Simulation summary

Q: What does HSE06 give for V_O + 2 F near the a-HfO₂/a-SiO₂ interface (5.5 Å deep in a-SiO₂, measured from interface 1) (remark: one site in one model; not checked against measurements)?
A: The binding energy (positive if bound) relative to 2 free F atoms (charge 0 before and after) is 9.23 eV, the binding energy (positive if bound) relative to 2 free F atoms (Fermi level at the VBM of amorphous HfO2) is 6.45 eV, the binding energy (positive if bound) relative to 2 free F atoms (Fermi level at mid-gap of amorphous HfO2) is 9.23 eV and the binding energy (positive if bound) relative to 2 free F atoms (Fermi level at the CBM of amorphous HfO2) is 9.23 eV.

Task: estimate the r2SCAN result for a V_O+2F defect near the interface of Al₂O₃ on GaAs(001) with an As-terminated surface (1.8 Å deep in a-Al₂O₃ from interface 1 (top As-terminated (001) surface of GaAs)) (remark: one site in one model; not checked against measurements).
Answer: binding energy (positive if bound) relative to 2 free F atoms (charge 0 before and after) 11.92 eV, binding energy (positive if bound) relative to 2 free F atoms (Fermi level at the VBM of GaAs) 11.92 eV, binding energy (positive if bound) relative to 2 free F atoms (Fermi level at mid-gap of GaAs) 11.92 eV and binding energy (positive if bound) relative to 2 free F atoms (Fermi level at the CBM of GaAs) 11.92 eV